First-principles data

PBEsol run on CaBi (space group P63/mmc), (10-10) facet, 4.2 Å film finished: surface energy = 0.55 J/m²
r2SCAN run on Nb6WPt (space group I4/mmm), (100) surface, 9.2 Å film finished: surface energy = 2.40 J/m²
r2SCAN run on NbRh2Al3 (space group P4/mmm), (110) facet, 8.3 Å film finished: surface energy = 2.04 J/m²
rVV10 run on UBi2 (space group P4/nmm), (001) facet, 8.8 Å film (remark: not the ground state; doubtful: it includes the strain energy of another functional's geometry) finished: surface energy = 0.60 J/m²
HSE06 run on Y5RuCu4 (space group P4/mmm), (110) facet, 9.6 Å film (remark: doubtful: it includes the strain energy of another functional's geometry) finished: surface energy = 1.21 J/m²
HSE06 run on SrGeOSe2 (space group P212121), (100) facet, 7.0 Å film finished: surface energy = 0.43 J/m²
PBEsol run on LaY3S6 (space group P21/m), (010) facet, 4.0 Å film finished: surface energy = 0.56 J/m²
PET-OMat-S (machine-learned potential) run on ScCo6Ge4Si2 (space group P6/mmm), (10-11) surface, 7.4 Å film finished: surface energy = 1.62 J/m²
r²SCAN+SOC run on ScZr8 (space group P6/mmm), (10-10) surface, 14.9 Å film (remark: doubtful: it includes the strain energy of another functional's geometry) finished: surface energy = 1.97 J/m²
PBEsol run on Mg2SnSiP4 (space group I-4), (100) facet, 8.7 Å film finished: surface energy = 0.98 J/m²
r2SCAN run on CrP2 (space group C2/m), (100) facet, 17.6 Å film finished: surface energy = 1.52 J/m²
r2SCAN run on orthorhombic CaZrO3 (space group Pnma), (001) facet, 5.6 Å film finished: surface energy = 1.29 J/m²
HSE06 run on Y2Zn6Ge3 (space group P-62m), (10-10) facet, 12.9 Å film (remark: doubtful: it includes the strain energy of another functional's geometry) finished: surface energy = 1.15 J/m²
HSE03 run on InHBr (space group C2/m), (001) facet, 4.5 Å film (remark: doubtful: it includes the strain energy of another functional's geometry) finished: surface energy = 0.04 J/m²
SevenNet-0 (machine-learned potential) run on ScRuNiZn (space group F-43m), (110) facet, 6.4 Å film finished: surface energy = 1.43 J/m²
r2SCAN run on TlCdCrCl6 (space group P312), (11-20) surface, 6.5 Å film finished: surface energy = 0.24 J/m²
HSE12s run on U2W (space group I4/mmm), (100) facet, 6.8 Å film (remark: doubtful: it includes the strain energy of another functional's geometry) finished: surface energy = 2.28 J/m²
PET-OMAD-S (machine-learned potential) run on In2AsSb (space group I-42d), (110) facet, 6.7 Å film finished: surface energy = 0.48 J/m²
r2SCAN run on FeBiO4 (space group I41md), (110) surface, 7.3 Å film finished: surface energy = 0.63 J/m²
r²SCAN+D3(BJ) run on AgCuIn2Se4 (space group I-42m), (100) facet, 8.9 Å film finished: surface energy = 0.97 J/m²
PET-OMAD-S (machine-learned potential) run on Y2CuGe6 (space group Amm2), (010) facet, 6.0 Å film finished: surface energy = 1.04 J/m²
BEEF-vdW run on Mg3RhGa2 (space group Immm), (001) facet, 7.7 Å film (remark: doubtful: it includes the strain energy of another functional's geometry) finished: surface energy = 0.75 J/m²
PBEsol run on ScTaGa (space group P4/nmm), (001) surface, 14.9 Å film finished: surface energy = 1.03 J/m²
rev-vdW-DF2 run on SrMgPd4Sn2 (space group R-3m), (11-20) facet, 9.0 Å film (remark: doubtful: it includes the strain energy of another functional's geometry) finished: surface energy = 0.97 J/m²